When a free-standing 0.68 nm thick (112) film of NbAs (I41md) (6 atomic layers, unlike faces with the top one Nb-terminated, with 3.2 N atoms/nm² adsorbed in an ordered layer on the top face, 300 K, current along [11-1]) is calculated with RPBE on rescaled r²SCAN geometries (remark: not checked against measurements; functionals differ widely on its moments; for the clean film: very sensitive to the Fermi level), the ballistic conductance normalized to the clean-film value in the same crystallographic direction is 1.93.

We ran r²SCAN on a free-standing 1.09 nm thick (112) film of NbP (I4_1md) (10 atomic layers thick, different top and bottom surfaces, ordered adsorption of O (3.4 atoms/nm²) on the Nb-terminated top only, conduction along [1-10] at 300 K) (remark: not checked against measurements; for the clean film: magnetic here, unlike the bulk, perhaps spuriously; for the clean film: functionals differ widely on its moments) and found that its ballistic conductance normalized to the clean-film value in the same crystallographic direction is 0.807.

We ran PBEsol on rescaled r²SCAN geometries on a free-standing 0.57 nm thick (001) film of TaP (I4_1md) (4 atomic planes, different top and bottom terminations (top: Ta), ordered array of 9 F adatoms per nm² on the upper surface, at 300 K, current flow in the poorer-conducting in-plane ⟨100⟩ direction) (remark: not checked against measurements; for the clean film: functionals differ widely on its moments) and found that its ballistic conductance normalized to the clean-film value in the same crystallographic direction is 0.535.